Crystal	Symmetry	System	Functional	Remark	Result
Cu1 Ni1 S3 Sb1	P212121, no. 19	(001) surface, film thickness 12.1 Å	HSE06	-	nearest-neighbor distance averaged over all atoms 2.275 Å; height difference between the highest and lowest nuclei in the film 10.45 Å; shortest interatomic distance d_min 2.228 Å
Au1 Cu1 Sn2	P3m1, no. 156	Sb atom occupying a Sn lattice site (Sb_{Sn}) (site 1 of 8), sublattice concentration 1/24	HSE06	-	density of states within about 0.4 eV of the Fermi energy 0.301 states/eV per atom
marcasite-type ruthenium dinitride	-	C atom occupying a N lattice site (C_{N}), C doping level: 25%	MS2	-	density of states within about 0.4 eV of the Fermi energy 0.377 states/eV per atom
Mn3 Pt1	Pm-3m, no. 221	Co atom occupying a Mn lattice site (Co_{Mn}), sublattice concentration 1/24	PBEsol	doubtful	density of states within about 0.4 eV of the Fermi energy 0.881 states/eV per atom; spin polarisation near the Fermi level 1.23 %; largest single-site spin moment (m_max) 2.667 Bohr magnetons
cubic magnesium peroxide	-	Ta atom occupying a Mg lattice site (Ta_{Mg}), sublattice concentration 1/8	GAM	doubtful: the cell isn't fully relaxed	total magnetization of the cell 3 Bohr magnetons; largest single-site spin moment (m_max) 0.665 Bohr magnetons
Co1 V7	I4/mmm, no. 139	-	MACE-MPA-0 (machine-learned potential)	-	formation energy from the elements -0.07 eV/atom
As2 Sb1 Sn1	R3m, no. 160	Cd atom occupying a Sb lattice site (Cd_{Sb}), sublattice concentration 1/7	r2SCAN+rVV10+SOC	doubtful: it includes the strain energy of another functional's geometry	ΔE_sub -0.10 eV
As1 P1 Rh1	P21/c, no. 14	(010) surface, film thickness 11.8 Å	LDA	-	work function Φ 5.06 eV
Al3 Fe1 Si2 Zr3	P-62m, no. 189	(10-10) surface, film thickness 22.8 Å	HISS	-	density of states within about 0.2 eV of the Fermi energy 0.317 states/eV per atom
Co1 Si2 Zr3	Pnma, no. 62	-	r2SCAN	-	formation energy from the elements -0.79 eV/atom
Cu2 Sc1 Si2	I4/mmm, no. 139	neutral vacant Si site (Va_{Si}), 25-atom supercell	r2SCAN	-	density of states within about 0.4 eV of the Fermi energy 0.315 states/eV per atom
MgCu2SiSSe3	Cm	(010) surface, 4.0 Å film	PBEsol	-	E_surf 0.49 J/m²